Calculated properties

crystal, symmetry, method, DOS within ~0.2 eV of EF [states/eV per atom]
Ti8Nb, "I4/mmm, #139", vdW-DF3-opt1, 1.685